{"compound": "Ag1 In3 Mn3 Pd1 Rh4", "space_group": "No. 119", "method": "r²SCAN", "V/N [A^3/atom]": 15.8}